DFT results

[HSE06@PBE] K2SnF6 (P-3): calculated VBM–CBM gap = 7.7 eV
[GGA-PBEsol] PbSn4Se5 (I4/mmm): formation enthalpy = -0.5 eV atom⁻¹
[GGA-PBEsol] Al2PAs (Cm): calculated VBM–CBM gap = 1.3 eV
[PW91+U] KGdIr2Se6 (#123): density of states N(E) averaged over approximately EF ± 0.2 eV = 0.790 states/eV per atom, near-EF spin polarization = -2.20 %